Ba4Mn3N6 (Pbcn): calculated and measured properties

Density. Experiment gives 5.94 g/cm³ (298 K, X-ray density, synchrotron powder XRD). Calculations give 5.92 g/cm³ with r2SCAN.